DFT results

According to r²SCAN, the Σ33 (554)[1-10] symmetric tilt grain boundary in bcc Mo has a min. Mo-Mo interatomic distance, d_min of 2.39 angstrom.